Simulation summary

Compound & System & Functional & Remark & Result \\
\hline
underdense amorphous InGaZnO$_{4}$ of density 4.75 g/cm³ & Ga atom (bonded to 4 O; 3.25 Å from the defect) at interstitial H (charge -1; as a hydroxyl; nearest metals Ga at 2.4 Å, Zn at 2.6 Å, In at 2.6 Å, Ga at 3.0 Å and Ga at 3.1 Å) & r2SCAN & not checked against measurements; a learned potential made the glass; metals trap two of the electrons, and in HSE06 such forms are almost never as stable as charge +1; includes a lasting rearrangement of the glass; without the cell's charged background, about 0.2 eV higher per unit of positive charge; with the core hole its sign may differ & initial-state chemical shift of the Ga 1s binding energy from its mean in the defect-free film 0.22 eV; initial-state ΔBE(Ga 1s) vs. the same atom without the defect 0.24 eV \\
methylated amorphous SiO$_{2}$ with 2.8 Si-CH$_{3}$/nm² and 1.4 OH/nm² (model of SiOCH) & reaction O-H* + Ru(PhEt)(Et-chd) → O-Ru(PhEt)(Et-chd·H)* (Ru(PhEt)(Et-chd) = (1-ethyl-1,4-cyclohexadiene)(ethylbenzene)ruthenium) at a full inhibitor layer of (dimethylamino)trimethylsilane (bound by SiMe3(NMe2) + H* → SiC3H9* + C2H7N; 0.7 per nm²), 1.45 nm² slab cell, gas phase at 10 Pa & transition-state theory on HSE06-D3(BJ)//r2SCAN+rVV10 & not checked against measurements; a spectator ligand has slipped on or left its metal; one patch of a glass that a learned potential made; the slab may have a lower form; with estimated vibrations & log10(k$_{rev}$/s⁻¹) at 250 °C 0.5 \\